one Re atom on free-standing monolayer 1H-WS2 with a vacancy of one W and three of its S neighbours (cut from the upper face), where it lands from above by r²SCAN+rVV10 (remark: this method missed its lab check) -> height above the sheet's mid-plane -0.11 Å
one Zr atom on free-standing monolayer 1T-ZrS2 with one S vacancy in the upper face, where it lands from above by r²SCAN+rVV10 (remark: this method missed its lab check) -> height above the sheet's mid-plane 2.33 Å
single Nb atom on free-standing ML 1H-WSe2 with an in-plane Se divacancy, both vacancies in the top face at adjacent sites, as adsorbed, incident from above by r²SCAN+rVV10 (remark: this method missed its lab check) -> height above the sheet's mid-plane 1.91 Å
Re adatom on a free-standing GaS monolayer containing a single top-layer S vacancy, at the transition state for crossing the sheet by r²SCAN+rVV10 (remark: the top is a crossing of two electronic states; the highest hop lies on one face, not in the crossing) -> height above the sheet's mid-plane -3.64 Å, Bader charge of Re 0.57 e, Hirshfeld moment of Re 3.51 μB, net spin moment 5 μB, shortest Re-S distance 2.40 Å, shortest Re-Ga distance 2.87 Å
free-standing monolayer 1T-PtSe2 with one Pt vacancy and one adsorbed Zn atom, at the transition state for crossing the sheet by r²SCAN+rVV10 (remark: the highest hop lies on one face, not in the crossing) -> height above the sheet's mid-plane 2.43 Å, Bader charge of Zn 0.60 e, shortest Zn-Se distance 2.41 Å, deformation energy of the sheet 0.62 eV
free-standing monolayer 1T-PtSe2 with one Pt vacancy and one adsorbed Ca atom, at the transition state for crossing the sheet by r²SCAN+rVV10 -> height above the sheet's mid-plane -1.97 Å, Bader charge of Ca 1.47 e, Hirshfeld moment of Ca 0.00 μB, net spin moment 0.0 μB, shortest Ca-Pt distance 2.80 Å, shortest Ca-Se distance 2.94 Å
one Ca atom on free-standing monolayer 1H-MoSe2 with O in place of one Se of the upper face, at its deepest site by r²SCAN+rVV10 -> height above the sheet's mid-plane 3.05 Å, Bader charge of Ca 1.38 e, Hirshfeld moment of Ca 0.30 μB, net spin moment 2 μB, shortest Ca-O distance 2.11 Å, shortest Ca-Se distance 2.91 Å
isolated Ca atom on defective free-standing ML 1T-TiS2 (one V_S, upper S sublayer), at the transition state for crossing the sheet by r²SCAN+rVV10 -> height above the sheet's mid-plane -1.48 Å, Bader charge of Ca 1.50 e, Hirshfeld moment of Ca 0.01 μB, net spin moment 4 μB, shortest Ca-S distance 2.52 Å, shortest Ca-Ti distance 3.50 Å
Sc adatom on freestanding h-BN (monolayer) with a Stone-Wales bond-rotation defect, adsorption geometry, approach from the underside by r²SCAN+rVV10 (remark: this method missed its lab check) -> height above the sheet's mid-plane -1.80 Å
Ca adatom on a free-standing GaS monolayer containing a single top-layer S vacancy, at the transition state for crossing the sheet by r²SCAN+rVV10 -> height above the sheet's mid-plane 0.57 Å, Bader charge of Ca 1.37 e, Hirshfeld moment of Ca 0.00 μB, net spin moment 0.0 μB, shortest Ca-S distance 2.66 Å, shortest Ca-Ga distance 2.76 Å